* amorphous Al2O3 (7.2 F nm⁻²), ligand transfer F* + B(CH3)3 → CH3* + BF(CH3)2, which hands CH3 to a top Al atom (originally bonded to 2 O and 2 F), simulation cell with a 1.11 nm² cross-section parallel to the surface: transition-state theory on HSE06-D3(BJ)//r2SCAN+rVV10 (remark: r2SCAN+rVV10 missed its lab check on barriers; one patch of a glass that a learned potential made; the products lie above the transition state; the surface is metastable, as it has a lower form) log10 of the rate in s⁻¹ at which a free site reacts over the barrier with the gas at 1 Torr, 150 °C -3.2, log10 of the rate in s⁻¹ at which a free site reacts over the barrier with the gas at 1 Torr, 250 °C -2.7, log10 of the rate in s⁻¹ at which a free site reacts over the barrier with the gas at 1 Torr, 350 °C -2.3, log10 of the rate constant (s⁻¹) from the adsorbed state at 150 °C 3.3, log10 of the rate constant (s⁻¹) from the adsorbed state at 250 °C 4.8, log10 of the rate constant (s⁻¹) from the adsorbed state at 350 °C 5.8
* adsorbed Rh(CO)4 on Rh(111) with preadsorbed CO at 6.0 per nm², 1.01 nm² of surface per periodic cell: r2SCAN+rVV10//rev-vdW-DF2 (remark: the same calculation in rev-vdW-DF2 missed its lab check on clean surfaces; a ligand is bound by another atom than usual; the layer rearranges into a higher form than its reference, and a lower one may exist; the slab's lower magnetic state isn't used) E_form using solid Rh and CH4, H2O and H2 gases as references 5.69 eV, change in adsorbate binding energy from the clean surface (positive = weakened, negative = strengthened) 0.55 eV
* silicon, Al on a lattice site next to Zn on a lattice site (Al(Si)–Zn(Si)), overall spin moment 1 μB when the defect charge is 0, 0 μB when it is -1: DD-r2SCAN (remark: depends on the cell's size) configuration-coordinate difference ΔQ between the q = 0 and q = -1 equilibrium geometries 0.71 amu^½ Å, max. atomic displacement, 0/-1 0.04 Å
* amorphous HfO2 with 6.7 OH per nm², then modified (added HCl: 5.0 per nm²), recoil ejection of HfCl3 from the surface, Hf at z_top − 1.85 Å (z_top = highest atom), HfCl3 kicked as one unit along the outward normal with its shared ligands, bonded to the surface via 4 Hf-O and 1 Cl-Hf, A = 1.19 nm², T = 0 K, 8.154 eV recoil, single trajectory, fragment = kicked atoms + ligands that went with them − any that came off: r2SCAN molecular dynamics (remark: may be off, as the trajectory didn't conserve energy well; a learned potential made the glass) F_restore on the departing fragment, t = 360.56 fs 0.36 eV/Å, F_restore on the departing fragment, t = 455.29 fs -0.05 eV/Å
* monoclinic ScAl7N8 (Cm, monoclinic), Au at an interstitial site (Au(i)), ordered alloy: r2SCAN d_min(Au–N), q = +3 2.15 Å, d_min(Au–N), q = +1 1.96 Å, d_min(Au–N), q = -1 2.15 Å, d_min(Au–N), q = -2 2.15 Å
* SiHCl3* → SiHCl2* + Cl* elementary reaction on Si-terminated NiSi2 ((111) facet) with an Cl precoverage of 8.7 per nm², 1.15 nm² of surface per periodic cell: r2SCAN+rVV10//rev-vdW-DF2 (remark: the same calculation in rev-vdW-DF2 missed its lab check on clean surfaces' barriers; the barrier may be too high, as the path starts above the reactants' lowest state; the surface itself rearranges; the layer rearranges into a higher form than its reference, and a lower one may exist; it binds differently on the clean surface) transition-state energy relative to that on the clean surface, both referenced to the gas phase 2.59 eV
* α-cristobalite SiO2(101) surface with 4.9 single silanol groups per nm², band of the Si-O stretch of OH bonded to Si (mixed with the motion of the slab's own bonds; bend of OH bonded to Si; the higher in wavenumber of 2 such; one mode per cell) at the reacting site before the step B-O-H* + Hf(NMe2)4 → B-O-Hf(NMe2)3* + HNMe2 (earlier: BCl3 binds at O-H and loses Cl as HCl, then H2O replaces the grafted group's Cl with OH, releasing HCl (twice)), cell covering 1.6 square nanometres: PBEsol (remark: not checked against measurements; rough, from few k-points) IR band intensity per simulation cell (sum over both field directions parallel to the surface) 100 km/mol
* Pt(MeCp)Me3 adsorbed on bare In0.5Ga0.5As(110), coverage 0.69 per nm², intact: r2SCAN+rVV10 (remark: partly dissociated, with a bond stretched by over 18%; the alloy is an ordered stand-in) energy cost of deforming the surface to its adsorbed geometry 0.61 eV, adsorbate distortion energy 2.39 eV, interaction term of the adsorption energy, with adsorbate and surface in their deformed geometries -4.03 eV, non-local van der Waals contribution to the adsorption energy -0.61 eV
* HfSiO4 (I41/amd), B on Si's site next to a vacancy of O, charge +2, spin 1/2, about Cs symmetry, nucleus: B with 3 O at 1.34 to 1.41 Å, part of the defect, 1.41 Å from the atom with the most spin: r2SCAN on HSE06 geometries (remark: in a test radical the isotropic part was over 25% off the all-electron value) ¹¹B isotropic HFCC -26.1 MHz, ¹¹B anisotropic hyperfine constant b (A∥ = a + 2b) 3.65 MHz
* amorphous In-Zn oxide (In:Zn = 1:2), O atom (bonded to 1 In and 3 Zn; 3.79 Å from the defect) at interstitial H (charge -1; as H on metal; nearest metals In at 1.8 Å, Zn at 1.9 Å, Zn at 2.1 Å, In at 2.9 Å and In at 2.9 Å): r2SCAN (remark: such values missed their lab check; a learned potential made the glass; usually not the lowest form at this charge) NQCC C_Q for ¹⁷O -2.78 MHz, electric field gradient asymmetry parameter 0.30
* pristine AlN(10-10), etch step NF3(g) → 3 F (each on 1 Al) + N (on 1 Al and 1 N), with the surface's Al-N formed, and Al-N, Al-N and Al-N parted (NF3 breaking its N-F bond), computational cell spanning 0.93 nm² in the surface plane: HSE06-D3(BJ)//r2SCAN+rVV10 (remark: crowded by its periodic images) calculated gap between the highest occupied and lowest unoccupied levels of the thin slab before reaction, including surface states 3.89 eV, vacuum-aligned HOMO level of the starting slab -6.34 eV, pre-reaction lowest unoccupied energy level of the slab with respect to vacuum -2.45 eV, calculated band gap of the thin slab with adsorbed products, including surface states 3.27 eV
* dissociation of adsorbed SiH2OC(CH3)(CHC(CH3)(O)) into acac* and SiH2* on Ru(10-11), acac: acetylacetonate: RPBE//rev-vdW-DF2 (remark: not checked against measurements) energy of reaction with all species adsorbed separately -0.62 eV
* 4H-silicon carbide (P63mc, hexagonal), Hg replacing Si (Hg(Si)), 4H polytype, charge -1, spin 1/2, on the hexagonal site of Si, about C1 symmetry, nucleus: Si with 4 C at 1.85 to 1.89 Å, 1.85 Å from the atom with the most spin: DD-PBE0 on HSE06 geometries Voronoi atomic spin population ρ 0.012 electrons
* amorphous In-Zn oxide (In:Zn = 1:5), In atom (bonded to 5 O; to 4 O without the defect; 2.88 Å from the defect) at interstitial H (charge +1; as a hydroxyl; nearest metals Zn at 2.4 Å, Zn at 2.4 Å, Zn at 2.5 Å, In at 2.7 Å and Zn at 2.7 Å): HSE06 on r2SCAN geometries (remark: such values missed their lab check, which had only other elements; a learned potential made the glass) nuclear quadrupole interaction constant C_Q(¹¹⁵In) -297 MHz
* hexagonal boron nitride, N on the B site next to N on the B site (N(B)–N(B)), at the measured lattice, charge 0, atom: B with 3 N at 1.44 to 1.49 Å, 2.5 Å from the defect: PBEsol ΔSCF on r2SCAN geometries (remark: such values missed their lab check, which had only other elements) ΔBE(B 1s) vs. defect-free bulk 0.33 eV
* gallium arsenide, Os replacing Ga (Os(Ga)), charge 0, spin 1/2, about C3v symmetry, nucleus: As with 1 Os at 2.40 Å and 3 Ga at 2.46 Å, 2.4 Å from the atom with the most spin: DD-PBE0 on HSE06 geometries (remark: sensitive to the k-mesh; the isotropic part lacks core polarization) A_iso(⁷⁵As) 111 MHz, ⁷⁵As anisotropic HFCC (A∥ − A_iso)/2 20.4 MHz
* gallium nitride, Ge replacing Ga next to Mn replacing Ga (Ge(Ga)–Mn(Ga)), ground-state configuration in each charge state: DD-r2SCAN (remark: not checked against measurements) relaxation volume in charge state +1 with the Fermi level at the valence band maximum 0.7 Å3, Ω_rel for q = +1 with EF at the conduction-band minimum 6.8 Å3, dE_f/dε_∥ ((001) biaxial strain, tension positive, charge state +1, EF = E_VBM) -108 meV/%, minimum ∂E_form/∂ε over orientations, uniaxial tension along [100] with lateral relaxation, charge state +1, Fermi level at Ev -43 meV/%, formation energy change per unit tensile strain under [100] uniaxial stress, highest value over orientations, q = +1, EF at the valence band maximum -28 meV/%
* P21/c monoclinic phase of Hf0.5Zr0.5O2 with Pr dopants at 6.25% of cation sites and charge-neutralizing O vacancies at 1.56% of sites, cell and ions relaxed to zero stress, single Hf15Zr15Pr2O63 SQS cell: r2SCAN (remark: not checked against measurements) energy above the polar orthorhombic phase (Pca2_1) -31.6 meV per formula unit
* SiH2I2 adsorbed on bare MgO(100), coverage 0.71 per nm², intact: r2SCAN+rVV10 energy cost of deforming the surface to its adsorbed geometry 0.97 eV, adsorbate distortion energy 2.50 eV, interaction term of the adsorption energy, with adsorbate and surface in their deformed geometries -4.94 eV, non-local van der Waals contribution to the adsorption energy -0.39 eV, adsorption ΔZPE 0.05 eV, ω_max of the adsorbate (harmonic) 2076 1/cm
* reaction Ir(EtCp)(cod)* → Ir(cyclo[C(CHCH3)CHCHCHCH])(cod)* + H* on Ir(211) precovered with 5.5 H per nm², 1.82 nm² cell, cod: 1,5-cyclooctadiene: RPBE//rev-vdW-DF2 (remark: any barrier to entering the layer is left out) apparent activation energy relative to the gas-phase reactant 1.68 eV
* bare Mo(110), C atom (bonded to 3 H and C; one of 2 alike) of intact adsorbed SiH3(NEt2), coverage 0.89 per nm²: RPBE ΔSCF on r2SCAN+rVV10 geometries (remark: its lab check passed, but had no case like this; at best metastable, as a reacted form is lower; the hole is probably overscreened in this small cell; a charge-transfer final state, so the main line may lie higher) binding energy of the C 1s photoemission line (zero at the Fermi level, calibrated using one measured line) 285.32 eV
* a-GaZnO (Ga:Zn = 1:2), Ga atom (bonded to 4 O; 3.98 Å from the defect) at interstitial H (charge -1; as a hydroxyl; nearest metals Ga at 2.5 Å, Zn at 2.6 Å, Ga at 2.7 Å, Zn at 2.7 Å and Zn at 2.7 Å): HSE06 on r2SCAN geometries (remark: such values missed their lab check; a learned potential made the glass; metals trap two of the electrons, and in HSE06 such forms are almost never as stable as charge +1) ⁷¹Ga QCC (C_Q) -12.6 MHz
* (111) face of bare aluminum, ordered monolayer of the phosphonic acid C4H11O3P (R-PO(OH)2 → RPO3H* + ½ H2, R = butyl), 3.63 molecules/nm², 1 per cell: rev-vdW-DF2 (remark: not checked against measurements) surface work function prior to functionalisation 4.25 eV
* β-Si3N4(0001) (NH2: 6.0 nm⁻², NH: 6.0 nm⁻²), band of the antisymmetric N-H stretch of weakly hydrogen-bonded NH2 bonded to Si (one mode per cell) at the reacting site after the step N-H* + Si(nPr)(OMe)3 → N-Si(nPr)(OMe)2* + MeOH, cell covering 1.5 square nanometres: PBEsol (remark: not checked against measurements; the product may have lower forms; rough, from few k-points) IR band intensity per simulation cell (sum over both field directions parallel to the surface) 110 km/mol